| Compound | Symmetry | Case | Method | Remark | Substitution energy [eV] |
|---|---|---|---|---|---|
| CoGaPdTi | F-43m, no. 216 | Hg_Ga, substitution level 1/8 | DFT (PBEsol) | doubtful | 1.16 |
| ScZr2PdCu2Al3 | Amm2 | Au substituting for Pd, 1 in 4 | HSE06 hybrid DFT | doubtful: it includes the strain energy of another functional's geometry | 0.76 |
| KLiS | P63/mmc | Bi substituting for S, 1 in 8 | WC | doubtful: it includes the strain energy of another functional's geometry | 3.67 |
| B2Fe2Ni | P4/mbm, no. 127 | Pt_Ni, substitution level 1/8 | DFT (PBEsol) | - | 0.82 |
| AuIr2Zn3 | P4/mmm, no. 123 | Mg_Zn (next to 4 Au, 4 Ir and 6 Zn), substitution level 1/12 | DFT (PBEsol) | - | -0.47 |
| Al2CoRu | P4mm, no. 99 | Au_Co (site 3 of 3), substitution level 1/12 | r2SCAN meta-GGA | - | 0.21 |
| Hg3Se2Te | Cc, no. 9 | Cl_Te, substitution level 1/6 | r2SCAN+D4 | doubtful: it includes the strain energy of another functional's geometry | -0.39 |
| half-Heusler GeIrTa | - | Pt_Ir, substitution level 1/8 | revTPSS | doubtful: it includes the strain energy of another functional's geometry | 1.04 |
| CaPd6Sn6 | C2/m, no. 12 | In_Sn (site 2 of 3), substitution level 1/12 | r2SCAN+SOC | doubtful: it includes the strain energy of another functional's geometry | -0.27 |
| Cd2Hg2SeTe3 | P-4m2, no. 115 | Ag_Hg, substitution level 1/8 | DFT (PBEsol) | - | 0.52 |
| trirutile-type Bi2MgO6 | - | Cr_Bi, substitution level 1/8 | r2SCAN meta-GGA | doubtful | -2.25 |
| L12 Cu3Pd | - | Pt_Cu, substitution level 1/24 | PET-OMat-S (machine-learned potential) | - | -0.10 |